{"formula": "NaCa2Cu3Sb3", "sg": "P-6m2", "xc": "DFT-PBEsol", "phonon-limited resistivity at 300 K along the best direction, with spin-orbit coupling [μΩ cm]": 15.78, "ratio of the highest to the lowest resistivity by direction, with spin-orbit coupling": 16.20, "phonon-limited resistivity at 77 K by Ziman's formula, with spin-orbit coupling [μΩ cm]": 4.39, "rise of the phonon-limited resistivity with temperature at 300 K, with spin-orbit coupling [% per K]": 0.351, "Drude lifetime of the electrons at 300 K, with spin-orbit coupling [fs]": 20.5, "plasma energy in PBEsol, with spin-orbit coupling [eV]": 3.23}